First-principles data

PbSnSeTe (P2/m)
functional: DFT (PBEsol)
energy of formation: -0.40 eV per atom

MoNb$_{4}$N$_{5}$ (Amm2)
functional: HSE06 hybrid DFT
remark: doubtful: it includes the strain energy of another functional's geometry
energy of formation: -1.10 eV per atom

Zn$_{2}$WTi$_{5}$ (I4/mmm)
functional: vdW-DF3-opt1
energy of formation: -0.13 eV per atom

SnHf$_{3}$ (Pm-3m)
functional: N12
energy of formation: -0.33 eV per atom

Au$_{3}$K$_{2}$CsBr$_{6}$ (C2/m)
functional: r2SCAN meta-GGA
energy of formation: -1.12 eV per atom

Mg$_{2}$AsP$_{7}$ (P1)
functional: r2SCAN meta-GGA
energy of formation: -0.38 eV per atom

Cu$_{4}$PtHf (F-43m)
functional: PET-OMat-S (machine-learned potential)
energy of formation: -0.38 eV per atom

SnNaP (R3m)
functional: r2SCAN meta-GGA
energy of formation: -0.37 eV per atom

Ca$_{2}$SbI (R-3m)
functional: DFT-LDA
energy of formation: -1.49 eV per atom

Mo$_{2}$VTa$_{2}$ (R-3m)
functional: r2SCAN meta-GGA
energy of formation: -0.09 eV per atom

BaSr3S4 (Cmmm)
functional: PET-OMAD-S+D3(BJ) (machine-learned potential)
energy of formation: -2.33 eV per atom

Al$_{3}$B$_{3}$As$_{4}$Sb$_{2}$ (P3m1)
functional: PET-OMat-S (machine-learned potential)
energy of formation: 0.12 eV per atom

In$_{4}$NAs$_{2}$Sb (I-4)
functional: BEEF-vdW
energy of formation: 0.00 eV per atom

BeCu2SnTe4 (I-4)
functional: rSCAN
remark: doubtful: it includes the strain energy of another functional's geometry
energy of formation: -0.25 eV per atom

TiMo3 (P4/mmm)
functional: r2SCAN meta-GGA
energy of formation: -0.11 eV per atom

Au$_{2}$AsPSe$_{8}$ (P1)
functional: PET-OMat-S+D3(BJ) (machine-learned potential)
energy of formation: 0.06 eV per atom

SnGe$_{4}$S$_{2}$Se$_{3}$ (R3m)
functional: r2SCAN meta-GGA
remark: doubtful: it relaxed to a cell whose proportions differ from the given one's by over 8%
energy of formation: -0.22 eV per atom

ZnMg$_{3}$O$_{4}$ (Pmm2)
functional: MACE-MPA-0 (machine-learned potential)
energy of formation: -2.47 eV per atom

HfZrS3Se (Pm)
functional: r2SCAN+D3(BJ)
energy of formation: -1.80 eV per atom

In$_{2}$PSb (P3m1)
functional: r2SCAN meta-GGA
energy of formation: -0.24 eV per atom

VTa$_{2}$N$_{3}$ (P-62c)
functional: LAK
energy of formation: -1.21 eV per atom

CuPd$_{2}$V (P4/mmm)
functional: vdW-DF-C09
energy of formation: -0.19 eV per atom

Sn$_{4}$AuPd (P4/mmm)
functional: r2SCAN meta-GGA
energy of formation: -0.18 eV per atom

Pt3Pd5 (R-3m)
functional: PET-OMAD-S (machine-learned potential)
energy of formation: -0.04 eV per atom